- (2×1)-reconstructed silicon (100) surface with one fluorine atom bonded to each dimer atom, one impact of a neutral 25 eV Xe atom, θ_i = 0°, b = 1.31 Å from Si at −2.5 Å and 0.63 Å from Si at −3.9 Å relative to the top, T_slab = 0 K, at max force on the projectile: r2SCAN molecular dynamics (remark: one trajectory, not a mean) net force on the projectile 10.6 eV/Å, projectile–Si nearest-neighbor distance 2.29 Å, depth of the projectile relative to the highest host atom (positive below, negative above) 0.79 Å, projectile KE 11.91 eV
- ZrN [Fm-3m], free-standing 1.13 nm thick (110) film, 7 atomic layers: r2SCAN (remark: this method missed its lab check on elements' work functions; magnetic here, unlike the bulk, perhaps spuriously) Φ 3.57 eV
- amorphous In-Zn-O with In:Zn = 1:5, O atom (bonded to 1 In and 3 Zn; 2.97 Å from the defect) at an O vacancy (charge 0; the missing O was bonded to 4 Zn; nearest metals Zn at 1.6 Å, Zn at 1.7 Å, Zn at 1.8 Å, Zn at 2.0 Å and Zn at 3.4 Å): r2SCAN (remark: not checked against measurements; a learned potential made the glass; with the core hole its sign may differ) O 1s binding energy shift in the initial-state approximation, relative to the O mean in the pristine film -0.55 eV, initial-state ΔBE(O 1s) vs. the same atom without the defect -0.13 eV
- hexagonal lanthanum oxide [No. 164], substitutional vanadium on the La site, charge 0, spin 1, about C3v symmetry, nucleus: O with 1 V at 1.97 Å and 3 La at 2.36 Å, 1.97 Å from the atom with the most spin: PBEsol on HSE06 geometries isotropic hyperfine interaction with the oxygen-17 nucleus 1.89 MHz, ¹⁷O anisotropic hfi parameter (A∥ − a)/2 3.35 MHz, ¹⁷O NQCC -2.68 MHz, integrated spin magnetization in the atom's Voronoi volume 0.066 electrons
- nickel monoaluminide [No. 221], vacancy-mediated Sc diffusion, occupying the Ni lattice site, associated with a missing Ni atom: optB86b-vdW on r2SCAN geometries (remark: not checked against measurements) vacancy–solute binding energy, positive for attraction 0.19 eV
- amorphous In-Ga-O with In:Ga = 1:5, O atom (bonded to 1 In and 2 Ga; 3.43 Å from the defect) at an O vacancy with two H 4.2 and 7.2 Å away (charge +2; as one H on metal and a hydroxyl; the missing O was bonded to 3 Ga; the metals nearest to the vacant site are Ga at 1.9 Å, Ga at 2.2 Å, Ga at 2.3 Å, Ga at 3.0 Å and Ga at 3.0 Å): r2SCAN (remark: such values missed their lab check; a learned potential made the glass) ¹⁷O NMR quadrupolar coupling parameter C_Q 5.55 MHz, asymmetry parameter η of the electric field gradient tensor 0.29
- CH2 adsorbed on Si-terminated PtSi(011) (axes b < a < c) precovered with 15.8 Si per nm², 1.58 nm² cell: rev-vdW-DF2 (remark: the search may have missed a lower arrangement of the layer) adsorbate net charge from Bader charge analysis -1.26 e, ΔΦ_ads -0.11 eV, upper end of the adsorbate's harmonic vibrational spectrum 3009 cm⁻¹
- iridium [No. 225], randomly distributed Ta_Ir substitutional defects, c = 2.9/100 per lattice site, no phonons, direction-averaged: LDA + Kubo-Greenwood on PBEsol geometries (remark: spin-orbit coupling, which is left out, would probably raise it) ρ_res 7.7 uOhm cm, ρ_res/c (c = defect concentration) 2.7 μΩ cm per % of sites